Relaxed structures from a DFT study of interstitial Au at the 90° Shockley partial in Si (Fd-3m)

They can include metastable forms and reference structures, such as a clean host or a free molecule. Learned potentials proposed many of the starting structures, and made any amorphous part.

The defect in the dipole's cell (AuSi576, charge -1), relaxed in r2SCAN:
577
Lattice="18.8602 -18.9094 0.0129 21.0645 18.9094 -0.0214 0 0 15.3992" pbc="T T T"
Si 19.646 -16.152 0.023
Si 21.833 -15.352 0.022
Si 15.076 -12.996 0.021
Si 21.739 -12.995 0.015
Si 17.295 -12.204 0.019
Si 23.923 -12.167 0.013
Si 10.548 -9.859 0.013
Si 17.263 -9.838 0.014
Si 23.895 -9.828 0.008
Si 19.487 -9.055 0.012
Si 19.516 -6.695 0.011
Si 8.26 -5.885 0.011
Si 15.07 -5.896 0.006
Si 21.742 -5.907 0.006
Si 28.327 -5.95 0.017
Si 28.358 -3.612 0.02
Si 34.79 -3.614 0.002
Si 8.186 -3.512 0
Si 15.167 -3.53 0.004
Si 21.844 -3.547 0.005
Si 3.683 -2.76 0.021
Si 17.44 -2.757 0.004
Si 17.736 -0.407 0.012
Si 1.098 0.396 0.031
Si 20.259 2.746 0.004
Si 34.016 2.727 0.02
Si 7.344 2.789 0.003
Si 13.746 2.895 0.017
Si 29.325 3.434 0.035
Si 22.51 3.538 0.003
Si 36.231 3.547 0.013
Si 15.955 3.606 0.007
Si 29.367 5.831 0.013
Si 16.017 5.941 0.009
Si 22.62 5.897 0.002
Si 18.228 6.711 0.002
Si 24.866 6.672 0.006
Si 31.61 6.657 -0.006
Si 24.895 9.04 0.003
Si 11.643 9.063 -0.01
Si 18.248 9.057 0.005
Si 13.848 9.831 0.024
Si 20.459 9.844 -0.003
Si 27.13 9.825 0.014
Si 20.424 12.198 -0.005
Si 27.104 12.2 0.002
Si 16.012 12.956 -0.006
Si 22.633 12.991 -0.004
Si 22.54 15.35 -0.005
Si 18.094 16.138 0.001
Si 30.565 -2.878 0.135
Si 3.359 -0.4 0.082
Si 7.634 0.426 0.073
Si 13.821 12.164 0.057
Si 13.349 0.613 0.263
Si 31.059 -0.634 0.603
Si 11.137 0.616 1.257
Si 33.308 -0.567 1.689
Si 11.72 -3.426 1.807
Si 10.581 2.868 1.761
Si 18.528 -15.35 1.949
Si 18.424 -12.993 1.942
Si 25.026 -12.962 1.924
Si 13.916 -12.233 1.945
Si 20.63 -12.205 1.939
Si 13.906 -9.849 1.933
Si 20.593 -9.85 1.934
Si 27.186 -9.821 1.906
Si 16.141 -9.053 1.941
Si 22.799 -9.054 1.934
Si 29.404 -9.095 1.925
Si 9.432 -9.042 1.943
Si 29.396 -6.776 1.932
Si 16.171 -6.68 1.942
Si 22.821 -6.708 1.931
Si 9.436 -6.639 1.931
Si 18.415 -5.905 1.938
Si 25.031 -5.932 1.923
Si 11.687 -5.825 1.87
Si 25.109 -3.589 1.923
Si 18.517 -3.543 1.939
Si 33.722 -2.866 1.945
Si 20.766 -2.753 1.929
Si 27.315 -2.831 1.946
Si 14.056 -2.702 1.909
Si 27.513 -0.492 1.855
Si 21.042 -0.403 1.911
Si 23.311 0.385 1.862
Si 37.734 0.401 1.923
Si 23.622 2.733 1.915
Si 4.079 2.758 1.937
Si 16.968 2.755 1.936
Si 32.735 3.44 1.921
Si 19.194 3.545 1.932
Si 25.916 3.48 1.91
Si 6.23 3.605 1.907
Si 12.714 3.731 1.922
Si 32.745 5.847 1.911
Si 19.299 5.901 1.928
Si 25.995 5.858 1.919
Si 12.737 6.038 1.93
Si 14.951 6.742 1.934
Si 21.525 6.693 1.927
Si 8.344 6.766 1.863
Si 28.269 9.023 1.936
Si 14.954 9.07 1.944
Si 21.557 9.053 1.926
Si 23.783 9.842 1.926
Si 17.153 9.851 1.928
Si 17.116 12.194 1.926
Si 23.757 12.207 1.925
Si 19.313 12.98 1.92
Si 25.98 13.005 1.928
Si 19.22 15.327 1.912
Si 21.402 16.141 1.917
Si 21.098 18.502 1.923
Si 16.33 -16.149 1.955
Si 31.586 -6 2.018
Si 4.835 -3.537 1.951
Si 7.058 -2.708 1.958
Si 14.529 -0.374 2.009
Si 4.485 0.412 2.005
Si 16.746 0.401 1.96
Si 30.366 2.647 2.031
Si 28.257 6.623 1.956
Si 31.552 -3.675 2.083
Si 6.797 -0.341 2.109
Si 29.677 0.324 2.248
Au 31.953 0.98 3.234
Si 11.235 -0.343 3.464
Si 34.416 0.335 3.711
Si 9.471 3.683 3.696
Si 26.088 -9.073 3.839
Si 12.778 -9.03 3.848
Si 26.087 -6.747 3.848
Si 12.793 -6.632 3.826
Si 24.065 -2.766 3.846
Si 10.659 -2.65 3.755
Si 36.694 -0.451 3.83
Si 24.283 -0.411 3.825
Si 26.496 0.355 3.774
Si 33.994 2.708 3.829
Si 13.687 2.783 3.827
Si 22.525 3.535 3.841
Si 22.632 5.899 3.845
Si 9.453 6.008 3.764
Si 24.88 6.676 3.84
Si 18.238 9.04 3.849
Si 24.913 9.053 3.845
Si 20.415 12.19 3.849
Si 27.147 12.248 3.847
Si 22.622 12.982 3.848
Si 22.521 15.339 3.845
Si 18.139 16.115 3.847
Si 19.652 -16.149 3.875
Si 21.836 -15.346 3.874
Si 15.079 -13.003 3.864
Si 21.736 -12.995 3.865
Si 17.296 -12.209 3.865
Si 23.928 -12.198 3.859
Si 10.549 -9.871 3.864
Si 23.889 -9.856 3.856
Si 17.268 -9.845 3.861
Si 19.49 -9.06 3.86
Si 19.52 -6.701 3.857
Si 28.302 -6.039 3.852
Si 15.054 -5.869 3.865
Si 21.741 -5.909 3.855
Si 8.323 -5.806 3.865
Si 28.316 -3.732 3.861
Si 21.842 -3.554 3.851
Si 34.825 -3.598 3.876
Si 15.126 -3.493 3.87
Si 8.311 -3.391 3.856
Si 3.657 -2.769 3.868
Si 17.419 -2.743 3.866
Si 3.341 -0.407 3.875
Si 17.72 -0.394 3.92
Si 1.11 0.401 3.853
Si 13.431 0.425 3.901
Si 19.99 0.394 3.869
Si 20.273 2.746 3.853
Si 26.984 2.687 3.87
Si 7.298 2.891 3.859
Si 36.229 3.541 3.85
Si 15.903 3.555 3.856
Si 29.363 5.814 3.911
Si 15.994 5.907 3.858
Si 31.617 6.638 3.852
Si 18.21 6.689 3.851
Si 11.645 6.775 3.851
Si 11.64 9.095 3.857
Si 13.857 9.824 3.875
Si 20.448 9.835 3.851
Si 27.153 9.855 3.853
Si 13.841 12.148 3.905
Si 16.022 12.966 3.859
Si 30.443 -2.85 4.016
Si 29.308 3.418 3.972
Si 7.708 0.601 4.126
Si 29.864 -0.599 4.509
Si 9.91 0.607 5.126
Si 27.663 -0.63 5.533
Si 10.448 2.851 5.629
Si 11.709 -3.436 5.74
Si 33.472 -0.426 5.717
Si 37.757 0.398 5.746
Si 8.359 6.748 5.715
Si 16.318 -16.156 5.795
Si 18.521 -15.359 5.803
Si 18.419 -13 5.794
Si 25.026 -12.946 5.797
Si 13.947 -12.204 5.786
Si 20.625 -12.211 5.792
Si 20.587 -9.856 5.787
Si 13.918 -9.83 5.772
Si 27.196 -9.828 5.759
Si 22.793 -9.066 5.78
Si 29.401 -9.062 5.792
Si 9.43 -9.048 5.789
Si 16.152 -9.048 5.783
Si 16.18 -6.682 5.779
Si 22.811 -6.721 5.781
Si 29.398 -6.739 5.798
Si 9.433 -6.647 5.787
Si 25.019 -5.953 5.774
Si 31.601 -5.986 5.836
Si 18.423 -5.907 5.781
Si 11.681 -5.833 5.764
Si 4.82 -3.555 5.784
Si 25.074 -3.621 5.776
Si 18.528 -3.549 5.779
Si 27.279 -2.906 5.767
Si 20.775 -2.755 5.778
Si 33.716 -2.791 5.784
Si 7.028 -2.711 5.773
Si 14.016 -2.696 5.818
Si 21.054 -0.406 5.789
Si 4.323 0.405 5.828
Si 16.587 0.407 5.844
Si 23.289 0.397 5.769
Si 16.955 2.749 5.783
Si 23.597 2.746 5.779
Si 4.084 2.77 5.787
Si 19.19 3.538 5.774
Si 25.872 3.516 5.774
Si 32.874 3.52 5.782
Si 6.24 3.628 5.803
Si 12.661 3.585 5.754
Si 12.705 5.93 5.761
Si 19.297 5.898 5.775
Si 25.977 5.884 5.775
Si 32.792 5.887 5.779
Si 14.917 6.698 5.782
Si 21.526 6.684 5.771
Si 28.234 6.659 5.804
Si 14.937 9.039 5.796
Si 21.557 9.045 5.773
Si 28.259 9.045 5.786
Si 17.145 9.819 5.775
Si 23.783 9.829 5.771
Si 17.12 12.161 5.772
Si 23.752 12.194 5.77
Si 19.312 12.975 5.78
Si 25.973 12.99 5.771
Si 19.227 15.327 5.78
Si 21.411 16.144 5.776
Si 21.143 18.511 5.773
Si 31.578 -3.66 5.881
Si 6.531 -0.375 5.885
Si 14.265 -0.334 5.946
Si 30.65 2.669 5.862
Si 31.253 0.367 6.125
Si 9.816 -0.374 7.311
Si 26.753 0.328 7.534
Si 10.408 -2.682 7.598
Si 24.437 -0.412 7.638
Si 34.53 0.372 7.625
Si 9.467 3.675 7.588
Si 9.444 5.998 7.641
Si 19.655 -16.15 7.728
Si 21.839 -15.349 7.727
Si 15.076 -12.999 7.716
Si 21.744 -12.992 7.717
Si 17.296 -12.205 7.719
Si 23.927 -12.162 7.714
Si 10.548 -9.865 7.717
Si 17.263 -9.839 7.714
Si 23.901 -9.821 7.708
Si 12.785 -9.054 7.698
Si 19.488 -9.055 7.712
Si 26.108 -9.039 7.684
Si 12.813 -6.669 7.676
Si 19.517 -6.694 7.711
Si 26.127 -6.7 7.697
Si 8.259 -5.885 7.711
Si 15.068 -5.898 7.706
Si 21.744 -5.905 7.707
Si 28.34 -5.93 7.718
Si 28.384 -3.586 7.722
Si 34.807 -3.635 7.688
Si 8.185 -3.512 7.701
Si 15.165 -3.531 7.704
Si 21.846 -3.545 7.707
Si 3.684 -2.76 7.726
Si 17.438 -2.757 7.704
Si 24.079 -2.756 7.697
Si 17.734 -0.407 7.712
Si 36.739 -0.412 7.678
Si 19.971 0.396 7.693
Si 20.258 2.746 7.705
Si 27.025 2.687 7.661
Si 34.021 2.709 7.714
Si 7.344 2.789 7.703
Si 13.745 2.894 7.715
Si 29.339 3.424 7.727
Si 22.508 3.539 7.703
Si 36.233 3.545 7.709
Si 15.954 3.606 7.705
Si 29.364 5.823 7.716
Si 16.017 5.941 7.707
Si 22.619 5.898 7.702
Si 31.61 6.645 7.697
Si 11.648 6.741 7.681
Si 18.228 6.711 7.701
Si 24.866 6.671 7.702
Si 24.894 9.039 7.702
Si 11.645 9.063 7.688
Si 18.248 9.058 7.704
Si 13.849 9.83 7.721
Si 20.459 9.842 7.701
Si 27.129 9.824 7.713
Si 20.426 12.196 7.703
Si 27.103 12.201 7.702
Si 16.021 12.941 7.69
Si 22.634 12.99 7.698
Si 22.541 15.349 7.7
Si 18.106 16.131 7.693
Si 30.598 -2.845 7.846
Si 3.369 -0.399 7.796
Si 1.114 0.399 7.753
Si 7.633 0.426 7.774
Si 13.824 12.164 7.751
Si 13.348 0.613 7.962
Si 31.136 -0.597 8.342
Si 11.136 0.616 8.955
Si 33.332 -0.603 9.368
Si 11.718 -3.426 9.507
Si 10.581 2.867 9.46
Si 16.329 -16.148 9.648
Si 18.426 -12.991 9.642
Si 25.029 -12.961 9.624
Si 13.898 -12.259 9.639
Si 20.633 -12.2 9.639
Si 13.892 -9.866 9.631
Si 20.599 -9.844 9.634
Si 27.189 -9.821 9.605
Si 16.132 -9.066 9.64
Si 29.406 -9.096 9.623
Si 9.431 -9.042 9.643
Si 22.806 -9.044 9.634
Si 29.4 -6.777 9.628
Si 16.164 -6.689 9.641
Si 22.833 -6.694 9.63
Si 9.434 -6.638 9.631
Si 18.41 -5.91 9.637
Si 25.048 -5.911 9.622
Si 11.686 -5.825 9.57
Si 25.136 -3.559 9.622
Si 18.513 -3.546 9.639
Si 33.744 -2.893 9.63
Si 20.762 -2.754 9.628
Si 27.353 -2.788 9.649
Si 14.054 -2.702 9.608
Si 21.037 -0.402 9.612
Si 27.602 -0.43 9.572
Si 23.307 0.386 9.561
Si 37.718 0.4 9.63
Si 23.619 2.736 9.615
Si 4.085 2.758 9.64
Si 16.965 2.756 9.635
Si 32.733 3.382 9.629
Si 19.191 3.546 9.631
Si 25.915 3.484 9.61
Si 6.235 3.606 9.609
Si 12.714 3.73 9.62
Si 32.72 5.798 9.618
Si 19.298 5.902 9.628
Si 25.99 5.861 9.618
Si 12.737 6.037 9.629
Si 14.952 6.741 9.632
Si 21.524 6.693 9.627
Si 8.345 6.766 9.562
Si 28.267 9.025 9.636
Si 14.954 9.068 9.641
Si 21.557 9.052 9.629
Si 17.154 9.849 9.63
Si 23.782 9.841 9.626
Si 17.116 12.192 9.63
Si 23.757 12.206 9.627
Si 19.31 12.987 9.625
Si 25.98 13.006 9.628
Si 19.21 15.338 9.62
Si 21.398 16.14 9.621
Si 21.09 18.5 9.636
Si 18.53 -15.348 9.65
Si 31.592 -6.009 9.716
Si 4.835 -3.538 9.653
Si 7.059 -2.707 9.659
Si 14.527 -0.374 9.708
Si 4.493 0.413 9.713
Si 16.742 0.401 9.658
Si 30.378 2.644 9.72
Si 28.253 6.624 9.655
Si 31.569 -3.685 9.778
Si 6.802 -0.34 9.813
Si 29.801 0.335 10.001
Si 11.235 -0.342 11.163
Si 34.249 0.335 11.385
Si 9.474 3.683 11.397
Si 26.089 -9.072 11.537
Si 12.776 -9.035 11.548
Si 26.091 -6.745 11.547
Si 12.791 -6.635 11.525
Si 28.306 -6.043 11.549
Si 21.843 -3.553 11.548
Si 24.069 -2.763 11.542
Si 10.659 -2.649 11.454
Si 24.287 -0.408 11.519
Si 36.565 -0.415 11.497
Si 26.507 0.364 11.468
Si 33.984 2.703 11.53
Si 13.686 2.783 11.527
Si 22.52 3.535 11.54
Si 36.211 3.528 11.542
Si 22.631 5.899 11.545
Si 9.454 6.006 11.464
Si 24.879 6.677 11.542
Si 24.912 9.054 11.545
Si 27.147 12.25 11.546
Si 22.62 12.982 11.549
Si 22.517 15.339 11.547
Si 18.104 16.145 11.544
Si 19.652 -16.149 11.575
Si 21.837 -15.345 11.574
Si 15.065 -13.015 11.561
Si 21.737 -12.995 11.564
Si 17.289 -12.217 11.564
Si 23.929 -12.197 11.558
Si 10.546 -9.873 11.562
Si 17.262 -9.852 11.56
Si 23.891 -9.854 11.555
Si 19.487 -9.064 11.558
Si 19.518 -6.704 11.556
Si 15.052 -5.872 11.564
Si 21.742 -5.908 11.553
Si 8.322 -5.803 11.564
Si 28.325 -3.736 11.555
Si 34.809 -3.606 11.586
Si 15.124 -3.495 11.569
Si 8.311 -3.39 11.555
Si 3.655 -2.769 11.569
Si 17.416 -2.744 11.565
Si 3.338 -0.408 11.578
Si 17.715 -0.394 11.619
Si 1.105 0.401 11.558
Si 13.431 0.426 11.6
Si 19.983 0.395 11.568
Si 20.268 2.746 11.551
Si 26.984 2.693 11.573
Si 7.302 2.891 11.56
Si 15.902 3.556 11.556
Si 29.356 5.818 11.612
Si 15.994 5.908 11.558
Si 31.609 6.632 11.552
Si 18.209 6.69 11.552
Si 11.645 6.772 11.55
Si 18.236 9.041 11.552
Si 11.64 9.091 11.556
Si 13.858 9.816 11.575
Si 20.446 9.837 11.553
Si 27.151 9.858 11.553
Si 13.84 12.137 11.604
Si 20.411 12.194 11.552
Si 16.017 12.96 11.564
Si 30.458 -2.87 11.713
Si 29.324 3.419 11.672
Si 7.714 0.602 11.827
Si 29.893 -0.618 12.203
Si 9.914 0.608 12.828
Si 27.684 -0.623 13.215
Si 10.451 2.852 13.33
Si 11.709 -3.436 13.439
Si 33.405 -0.421 13.419
Si 37.687 0.391 13.427
Si 8.359 6.745 13.413
Si 16.302 -16.156 13.495
Si 18.511 -15.361 13.496
Si 18.415 -13.001 13.492
Si 25.026 -12.947 13.496
Si 13.941 -12.211 13.487
Si 20.623 -12.212 13.49
Si 20.587 -9.856 13.486
Si 13.915 -9.834 13.472
Si 27.194 -9.832 13.458
Si 16.149 -9.051 13.482
Si 22.794 -9.064 13.479
Si 29.4 -9.069 13.49
Si 9.429 -9.044 13.487
Si 16.178 -6.684 13.478
Si 22.813 -6.718 13.479
Si 29.394 -6.748 13.497
Si 9.433 -6.645 13.484
Si 31.599 -6.004 13.536
Si 18.422 -5.909 13.48
Si 25.022 -5.949 13.472
Si 11.681 -5.833 13.464
Si 4.821 -3.555 13.482
Si 25.079 -3.613 13.472
Si 18.527 -3.55 13.477
Si 27.288 -2.905 13.458
Si 20.775 -2.755 13.475
Si 33.693 -2.785 13.49
Si 7.029 -2.711 13.472
Si 14.016 -2.695 13.518
Si 21.051 -0.405 13.483
Si 4.328 0.406 13.524
Si 16.585 0.407 13.544
Si 23.285 0.399 13.461
Si 16.954 2.75 13.483
Si 23.596 2.748 13.474
Si 4.085 2.77 13.485
Si 19.189 3.538 13.475
Si 25.869 3.518 13.477
Si 32.856 3.508 13.486
Si 6.24 3.627 13.502
Si 12.662 3.585 13.455
Si 12.706 5.93 13.462
Si 19.296 5.897 13.475
Si 25.976 5.887 13.477
Si 32.782 5.881 13.474
Si 14.917 6.698 13.484
Si 21.526 6.684 13.472
Si 28.231 6.665 13.506
Si 14.937 9.038 13.499
Si 21.557 9.044 13.472
Si 28.258 9.049 13.484
Si 17.143 9.822 13.478
Si 23.783 9.829 13.472
Si 17.115 12.166 13.478
Si 23.752 12.194 13.469
Si 19.303 12.989 13.475
Si 25.973 12.99 13.471
Si 19.208 15.347 13.475
Si 21.399 16.144 13.473
Si 21.099 18.508 13.455
Si 31.57 -3.684 13.585
Si 6.534 -0.376 13.583
Si 14.264 -0.334 13.646
Si 30.63 2.679 13.582
Si 31.208 0.364 13.845
Si 9.818 -0.374 15.011
Si 26.737 0.324 15.216
Si 10.409 -2.683 15.297
Si 24.429 -0.413 15.327
Si 34.49 0.389 15.319
Si 9.468 3.675 15.288
Si 9.444 5.998 15.341
Si 12.787 -9.051 15.399
Si 26.101 -9.048 15.383
Si 12.815 -6.667 15.375
Si 26.116 -6.712 15.397
Si 24.076 -2.759 15.395
Si 36.704 -0.406 15.388
Si 19.974 0.396 15.392
Si 27.019 2.681 15.358
Si 11.648 6.741 15.382
